DFT results

When intermediate no. 3 in the aqueous HF reaction that cleaves the Si-N bond of SiF₃-NHSi(CH₃)₃, a SiCN cluster model (3 further explicit waters, etchant at 1 mol/L, associative path; at this point: adduct) is calculated with B3LYP-D4/C-PCM, the interatomic distance r(Si-N) for the bond to the departing group is 1.931 Å, the new Si–O bond length is 1.882 Å and the ∠(new bond, bond to LG) is 87 °.

We ran r2SCAN-D4//ωB97X-D3(BJ) on the vapor-phase protonolysis Rh(C5H4Et)(CO)2 + CH₃OH → Rh(CH₃O)(CO)₂ + C5H5Et (EtCpH: 1-ethylcyclopentadiene) (remark: the same calculation in ωB97M-V missed its lab check on activation energies; the saddle lies below the separated products) and found that its enthalpy of activation at 298 K (singlet pathway, from separated reactants) is 72.8 kJ mol⁻¹.

When substitutional Ta on Co sites at the Σ11 (113)[11̄0] symmetric tilt grain boundary of fluorite-type CoSi₂ (A = 0.94 nm² per solute) is calculated with RPBE (remark: not checked against measurements), the segregation energy from its most stable form, off the lattice sites beside an empty Co site, in bulk CoSi2 (negative if bound) (most stable site) is -1.42 eV.

When the intermediate in the aqueous cleavage of the Si-Br bond of Si(SiH3)3-Br (a cluster model of silicon after a halogen's etch) by acid hydrolysis with H3O⁺ (2 further explicit waters, etchant at 1 mol/L, associative path; at this point: adduct) is calculated with ωB97M-V/SMD//B3LYP-D4, the Si-Br WBO (bond to leaving group) is 0.52, the IAO charge on the central Si atom is 0.21 e, the leaving-bromine IAO charge is -0.47 e and the WBI of the newly formed Si–O bond is 0.24.

When the Rh_Ge defect in ordered GeSe₀.₇₅S₀.₂₅ (P1̄) (ordered alloy, 2i site coordinated by 1 S and 2 Se, mean distance 2.53 Å) is calculated with HSE (remark: a lower state may be missing; a charge may not be stable), the full width at half maximum of the emission band at 300 K for hole capture at charge -1 is 0.34 eV.

When a surface Ti atom (bonded to 9 Ti, and to O and Ru of the adsorbate; 0.2 Å below the adsorbate-free surface's top heavy atom; one of 2 alike) beside reacted RuO4 (split into ORu (on Ti) and 3 × O (on Ti)) on bare Ti(0001) (coverage 0.84 per nm²) is calculated with PBEsol ΔSCF on r2SCAN+rVV10 geometries (remark: its lab check passed, but had no case like this; other products may be lower), the Ti 2p3/2 core-level binding energy (CLBE, Fermi-level reference, aligned to one measured peak) is 453.66 eV and the Ti 2p3/2 BE shift from the substrate signal is -0.07 eV.

When AlCl2F adsorbed on Al-terminated Ni2Al3(10-11) is calculated with detailed balance with unit sticking on rev-vdW-DF2 (remark: this method missed its lab check on binding energies), the log10 of the rate constant for desorption in s⁻¹ at 200 °C is -9.7, the log10 of the rate constant for desorption in s⁻¹ at 300 °C is -5.1 and the log10 of the rate constant for desorption in s⁻¹ at 400 °C is -1.9.

We ran r2SCAN+rVV10 on Re_2 cluster adsorbed on Pt(111) (lowest-energy 3D or upright configuration) and found that its shortest Re-Re distance in the cluster is 2.21 Å, its shortest distance to a surface Pt atom is 2.42 Å, its total Bader charge of the cluster is 0.81 e, its net Hirshfeld spin moment of the cluster is 2.2 μB and its adhesion energy of the cluster to the support, without cluster relaxation energy (positive = attractive) is 6.23 eV.

We ran HSE06 on r2SCAN geometries on an O atom (bonded to 1 In and 3 Zn; 3.49 Å from the defect) (the higher in coupling of 2 such) at an O vacancy with one H 3.7 Å away (charge -1; as H on metal; the missing O was bonded to 2 In and 2 Zn; the metals nearest to the vacant site are Zn at 1.8 Å, In at 2.0 Å, Zn at 2.3 Å, In at 2.7 Å and In at 3.4 Å) in amorphous In-Ga-Zn oxide (In:Ga:Zn = 5:1:6) (remark: such values missed their lab check; a learned potential made the glass; it may ionize in a larger cell; metals trap two of the electrons, and in HSE06 such forms are almost never as stable as charge +1) and found that its nuclear quadrupole coupling constant C_Q of ¹⁷O is 3.18 MHz.

When interstitial Mn in Ga7AlAs8 (F-43m) (an ordered alloy) is calculated with r²SCAN, the d_min(Mn–As), q = +2 is 2.51 Å and the d_min(Mn–As), q = +1 is 2.46 Å.

We ran ωB97M(2) with measured sublimation enthalpies on the reaction Cu(P(CH3)3)Cp(g) + 1/2 CH3CH(CH3)OH(g) → Cu(s) + CpH(g) + P(CH3)3(g) + 1/2 CH3C(CH3)O(g) (remark: the same calculation in ωB97M-V missed its lab check) and found that its ΔHr at 298 K is 0.59 eV.

When the reaction Si-O + HCl → Si-Cl + H-O of one molecule with one Si-O bond in Hf₂Si₂O₅N₂ glass (reactant complex at a single typical site: bond length 1.67 Å, Si under attack with 2 O and 2 N neighbors, departing O with 2 Si neighbors and a bond angle of 129°) is calculated with r2SCAN+rVV10 (remark: a learned potential made the glass; other bonds change too), the interatomic distance from the attacked Si center to the leaving-group O is 1.73 Å, the distance between the attacked Si and the Cl of the molecule is 3.02 Å, the distance d(Cl–H) between the molecule's Cl and the H being transferred is 1.30 Å and the distance between the leaving O and the transferred H is 1.87 Å.

We ran r2SCAN+rVV10//rev-vdW-DF2 on SiH₃CH₃* dissociation to CH₃* and SiH₃* on Co–Si-terminated CoSi(100) with an adlayer of 20.5 Co atoms nm⁻² (cell cross-section 1.17 nm^2) (remark: the same calculation in rev-vdW-DF2 missed its lab check on clean surfaces' barriers; the energy of spin polarization is rev-vdW-DF2's; a pose with a barely broken bond is lower; an adsorbed state may be short-lived; it may split as it lands; the path may rise further; only an estimate, as no saddle converged; the slab's lower magnetic state isn't used; further bonds break past the saddle) and found that its intrinsic activation energy of the surface step, from the adsorbed reactant is 0.20 eV.

When a Ga atom (bonded to 4 O at 1.83 to 1.93 Å) (the higher in coupling of 2 such) in amorphous indium gallium zinc oxide with an atomic ratio of In:Ga:Zn = 2:3:1 (non-defective cell, melt-quench realization 4) is calculated with r²SCAN (remark: such values missed their lab check; a learned potential made the glass), the ⁷¹Ga quadrupole coupling constant (C_Q) is 17.0 MHz and the EFG tensor asymmetry is 0.60.

When an O atom (bonded to 3 In; 2.35 Å from the defect) at an O vacancy (charge +2; the missing O was bonded to 4 In; nearest metals In at 2.1 Å, In at 2.3 Å, In at 2.5 Å, In at 2.6 Å and In at 3.3 Å) in amorphous oxide of In and Zn in the atomic ratio 2:1 is calculated with r²SCAN (remark: such values missed their lab check; a learned potential made the glass), the nuclear quadrupole coupling constant C_Q of ¹⁷O is 4.90 MHz and the EFG tensor asymmetry is 0.77.

When α-Ga₂O₃:Nb (R-3c) with 1.56% of Ga replaced by Nb (6.5 × 10^20 cm^-3) (periodically doped with neutral impurities, r2SCAN cell parameters from before doping, excluding SOC) is calculated with TASK on r2SCAN geometries (remark: not checked against measurements), the calculated average energy of the spin-majority Nb d gap state, referenced to the valence-band maximum is 4.47 eV, the calculated bottom of the majority-spin Nb d level in the gap, above the valence band edge is 4.47 eV, the calculated top of the majority-spin Nb d level in the gap above the valence band edge is 4.47 eV, the occupation of the majority-spin Nb d level in the band gap is 99 % and the share on Nb of the majority-spin Nb d level in the gap is 81 %.